First-principles data

compound  space group  case  method  remark  isotropic hyperfine coupling constant of ⁶⁷Zn [MHz]  Zn-67 anisotropic HFCC A_dip (A∥ = A_iso + 2A_dip) [MHz]
InGaZnO4  P2/m  Zn on Ga's site next to Zn on Ga's site, Ga and Zn ordered in rows, charge -1, spin 1/2, about Cs symmetry, nucleus: Zn with 4 O at 1.96 to 2.00 Å, 2.0 Å from the atom with the most spin  DD-PBE0 on HSE06 geometries  the isotropic part lacks core polarization  -17.4  -1.27
wurtzite ZnO  P63mc  N on O's site next to a vacancy of Zn, charge +1, spin 1, about C1 symmetry, nucleus: Zn with 3 O at 1.93 to 1.96 Å and 1 N at 2.19 Å, 2.19 Å from the atom with the most spin  HSE06  the isotropic part lacks core polarization  15.8  2.46